Task: estimate the DFT-PBEsol result for Br substituting for Se in CuIn2S2Se2 in C2 (1 in 10).
Answer: substitution energy -0.93 eV

Task: estimate the DFT-r2SCAN result for Cd_Ag in Ag3K2RbSb2 in R-3m, No. 166 (1 in 12) (remark: doubtful).
Answer: substitution energy 0.62 eV

Q: What does DFT-PBEsol give for Zn_Hg in SnHgCu2S2Te2 in Fmm2, No. 42 (1 in 4)?
A: The substitution energy is -0.72 eV.

Task: estimate the DFT-HSE06 result for Se_Sb in B5P2AsSb2 in C2, No. 5 (1 in 8).
Answer: substitution energy 1.13 eV

Q: What does DFT-HSE06 give for S_Se in a sheet of TeSe2 (1 in 24) (remark: doubtful: it includes the strain energy of another functional's geometry)?
A: The substitution energy is 0.16 eV.

Task: estimate the DFT-HSE06 result for Al_Ga in GaScCa in P4/nmm, No. 129 (1 in 8) (remark: doubtful: it includes the strain energy of another functional's geometry).
Answer: substitution energy 0.74 eV

Task: estimate the MS-PBEl result for Bi substituting for Sn in Zr6AuSn in Pm-3 (1 in 4) (remark: doubtful: it includes the strain energy of another functional's geometry).
Answer: substitution energy 0.61 eV

Task: estimate the DFT-r2SCAN result for Bi substituting for Se in PbB2Se4 in I422 (1 in 16).
Answer: substitution energy 2.64 eV